Computed values

Ag5CuSn2 (space group Pmm2), V_Ag^{×} defect (site 1 of 3), 32-atom supercell, referenced to the pure elements by r2SCAN (remark: doubtful: it includes the strain energy of another functional's geometry) → formation energy 0.16 eV
chromium(III) sulfide (space group R-3), V_Cr^{×} defect (site 3 of 3), supercell of 30 atoms, under chromium-rich conditions by PET-OMat-S (machine-learned potential) → formation energy 2.69 eV
ordered Ga0.5Al0.5P (space group P3m1), V_Al^{×} defect, 36-atom supercell, referenced to the pure elements by SevenNet-0 (machine-learned potential) → formation energy 3.37 eV
W3MoS2Se6 (space group Pm), Mo_W^{×} defect (site 2 of 3), 24-atom supercell, referenced to the pure elements by PET-OMat-S+D3(BJ) (machine-learned potential) → formation energy -0.34 eV
FeCoNi (space group P3m1), Ni_Fe^{×} defect, 27-atom supercell at +1.5% equibiaxial strain parallel to (0001), pure elements as reservoirs by PBE → formation energy -0.28 eV
GaAlN2 (space group P3m1), neutral Al vacancy, 36-atom cell, from the pure elements by PBEsol (remark: doubtful) → formation energy 9.42 eV
LiRh2Si2 (space group P4/mbm), Li_Si^{×} defect, 30-atom supercell, referenced to the pure elements by PET-OMAD-S (machine-learned potential) → formation energy 0.33 eV
Pb2ZrTiO6 (space group P4mm), neutral Pb vacancy (site 1 of 2), 30-atom cell, from the pure elements by PBE (remark: doubtful: it includes the strain energy of another functional's geometry) → formation energy 3.95 eV
C16 Zr2Ni (space group I4/mcm), neutral Ni vacancy, 24-atom cell, Ni-rich by r2SCAN (remark: doubtful: it includes the strain energy of another functional's geometry) → formation energy 1.97 eV
dhcp palladium, V_Pd^{×} defect (site 1 of 2), 36-atom supercell at +1% equibiaxial strain parallel to (0001), pure elements as reservoirs by PET-MAD-S 1.6 (machine-learned potential) → formation energy 1.55 eV
ordered Si0.5Ge0.5 (space group Cm), V_Ge^{×} defect (site 5 of 6), supercell of 36 atoms, under germanium-rich conditions by LAK (remark: doubtful: it includes the strain energy of another functional's geometry) → formation energy 3.90 eV
CdZnSSe (space group P3m1), V_Zn^{×} defect, -1.5% biaxial epitaxial strain on (0001) (ordered-phase indexing), 36-atom simulation cell, elemental phases as reference by LDA → formation energy 2.67 eV
Ge3Si5 (space group Amm2), neutral Si vacancy (next to 2 Ge and 2 Si), 32-atom cell, Ge-rich by PET-MAD-S 1.6 (machine-learned potential) → formation energy 3.46 eV
In4Ga3AlN8 (space group P-4), neutral N vacancy (next to 1 Al, 2 Ga and 1 In), 32-atom cell, from the pure elements by RPBE (remark: doubtful: it includes the strain energy of another functional's geometry) → formation energy 2.43 eV
Cd2SeTe (space group P-4m2), neutral Te interstitial, 32-atom cell, from the pure elements by PBE+D3(BJ) (remark: doubtful: it includes the strain energy of another functional's geometry) → formation energy 1.74 eV
HgTaO3 (space group Pm-3m), V_O^{×} defect, 40-atom supercell, referenced to the pure elements by MACE-MPA-0 (machine-learned potential) → formation energy 3.70 eV
RuIrO4 (space group P-42_1m), Ru_Ir^{×} defect, 24-atom supercell, referenced to the pure elements by SevenNet-l3i5 (machine-learned potential) → formation energy -0.55 eV
nevskite (bismuth monoselenide), V_Se^{×} defect (site 1 of 3), supercell of 36 atoms, under selenium-rich conditions by revPBE+D3(BJ) → formation energy 2.03 eV
Na2Zn3Te4 (space group P-43m), neutral Na vacancy (site 1 of 2), 36-atom cell, from the pure elements by PBE → formation energy 1.68 eV
molybdenum mononitride (space group P6_3/mmc), V_N^{×} defect, supercell of 32 atoms, under nitrogen-rich conditions by LDA → formation energy 2.20 eV
SnPbTe2 (space group P4/nmm), Pb_Te^{×} defect (next to 5 Pb and 1 Sn), 32-atom supercell, referenced to the pure elements by PBEsol → formation energy 1.95 eV
BaSrCd4As4 (space group P-3m1), neutral Ba-on-Cd antisite (site 1 of 2), 30-atom cell, from the pure elements by PBEsol+D3(BJ) (remark: doubtful: it includes the strain energy of another functional's geometry) → formation energy -1.06 eV
boron subphosphide (space group R-3m), P_B^{×} defect (next to 5 B and 1 P), supercell of 28 atoms, under phosphorus-rich conditions by PBE+D3(BJ) (remark: doubtful: it includes the strain energy of another functional's geometry) → formation energy 4.58 eV
ordered InP0.5As0.5 (space group R3m), As_In^{×} defect (next to 4 As), 32-atom supercell, referenced to the pure elements by r2SCAN → formation energy 2.06 eV
TiVCo2Si2 (space group Pmn2_1), Si_Co^{×} defect (site 2 of 2), 24-atom supercell, referenced to the pure elements by PW91 (remark: doubtful: it includes the strain energy of another functional's geometry) → formation energy 0.81 eV
CaSb2 (space group P21/m), neutral Ca vacancy, 24-atom cell, Sb-rich by PET-OMat-S (machine-learned potential) → formation energy 0.51 eV
BaIn4Si3 (space group P4/mmm), V_In^{×} defect, 32-atom supercell, referenced to the pure elements by LDA (remark: doubtful: it includes the strain energy of another functional's geometry) → formation energy 0.65 eV
W2Mo2SSe7 (space group P3m1), neutral Se-on-W antisite (next to 6 Se), 36-atom cell, from the pure elements by PBE+D3(BJ) → formation energy 4.74 eV
Mo3Al8 (space group C2/m), neutral Mo vacancy (11-fold site), 33-atom cell, Al-rich by r2SCAN+D3(BJ)-ATM → formation energy 1.47 eV
SrPtSb (space group P-6m2), Sb_Pt^{×} defect, +0.75% biaxial epitaxial strain on (0001) (ordered-phase indexing), 24-atom simulation cell, elemental phases as reference by PBE (remark: doubtful: it includes the strain energy of another functional's geometry) → formation energy 1.60 eV
zinc selenide (space group P6_422), Se_i^{×} defect, supercell of 24 atoms, under zinc-rich conditions by LDA (remark: doubtful) → formation energy 2.88 eV
HfNbCrN3 (space group P3m1), V_Cr^{×} defect, 24-atom supercell, referenced to the pure elements by r2SCAN (remark: doubtful: it includes the strain energy of another functional's geometry) → formation energy -0.49 eV